First-principles data

Q: What does GGA-PBE give for cubic PtCo2Ge in Fm-3m?
A: The volume is 13.0 Å³ per atom.